First-principles data

Calculations on a free-standing (-111) slab of monoclinic (P21/c) HfO2 with 10 cation layers (bare) with r²SCAN+rVV10 (remark: not checked against measurements; the k-mesh can miss a band edge) yield an ionisation energy (mean of both faces) of 6.85 eV, an electron affinity (mean of both faces) of 2.72 eV and a calculated band gap (counting any surface states) of 4.1 eV.